With r2SCAN+rVV10, we obtain for a short-circuited Ru(0001)/HfO2(111)/Ru(0001) capacitor with a polar Pca2_1 film (6 cation planes thick, hcp Ru strained to fit the film, abrupt single-domain model, polarization counted from cubic fluorite, with 1/2 O removed for each outermost cation at its top interface, polarized away from the top interface, at the interface that the polarization points away from) (remark: not checked against measurements) a number of contacts per unit area between film O and electrode Ru atoms of 6.7 per nm², a length of the shortest contact between oxygen in the film and ruthenium in the electrode of 2.08 angstrom, an average O(film)–Ru(electrode) bond length of 2.22 angstrom, a number of contacts per unit area between film Hf and electrode Ru atoms of 35.7 per nm², a length of the shortest contact between hafnium in the film and ruthenium in the electrode of 2.76 angstrom and an average Hf(film)–Ru(electrode) bond length of 3.23 angstrom. Calculations on a shorted capacitor of tetragonal (P4mm) PbZr0.5Ti0.5O3 (001) between Ru(0001) electrodes (11 cation planes thick, ending in (Zr,Ti)O2, ordered alloy, hcp Ru strained to fit the film, abrupt single-domain model, at the interface that the polarization points away from) with r2SCAN+rVV10 (remark: not checked against measurements) yield a number of contacts per unit area between film O and electrode Ru atoms of 14.7 per nm², a length of the shortest contact between oxygen in the film and ruthenium in the electrode of 2.12 angstrom, an average O(film)–Ru(electrode) bond length of 2.19 angstrom, a number of contacts per unit area between film Zr and electrode Ru atoms of 14.7 per nm², a length of the shortest contact between zirconium in the film and ruthenium in the electrode of 2.70 angstrom and an average Zr(film)–Ru(electrode) bond length of 3.24 angstrom.